DFT results

r2SCAN predicts that Be5Rh3 in Cmmm has an average volume per atom of 10.0 A^3/atom.